Computed values

La8Ga2Bi (C2/m); r²SCAN; volume: 31.6 Å³/atom